formula & symmetry & case & method & remark & result \\
\hline
C$_{22}$H$_{18}$CuN$_{10}$O$_{14}$S$_4$ (001) & P$\bar{1}$ & terminated by O (out of OH) over H, N, O (out of ON), O, a half-occupied layer of C, C, N (out of NH), a half-occupied layer of C, O, CO, ONH, CO (out of COH) and C, from the bulk band edges & HSE06 & - & electron affinity 4.81 eV \\
YAg & Pm-3m & (100) surface, ending in half a plane of Ag over Y & r2SCAN & - & tensile surface stress averaged over directions 0.6 N/m \\
Pb$_2$ZrTiO$_6$ (PZT 50/50) & I4mm & oxygen monovacancy ($\mathrm{V_{O}}$), at (0, 0, 0.45), Wyckoff 2a & HSE06 & further charges may be stable & transition level above valence band (+2/0) 2.92 eV; transition level below conduction band (+2/0) 0.52 eV \\
GaF$_3$ (gallium fluoride) & R$\bar{3}$c & silicon replacing gallium ($\mathrm{Si_{Ga}}$), defect formation energy minimized over growth conditions & r²SCAN with HSE06 band edges & further charges may be stable & formation energy with Fermi level in mid gap -1.54 eV \\